Simulation summary

CdTe (F-43m), Na interstitial at the Te-core 30° Shockley partial dislocation, Burgers vector 1/6⟨112⟩ on the (111) glide plane, line ∥ ⟨110⟩, lowest core energy found, defect spacing 18.5 Å along the line / r2SCAN / nearest-neighbor distance of Na in bulk, q = +1: 3.07 angstrom / Löwdin atomic charge on Na in the bulk (q = +1): 0.57 e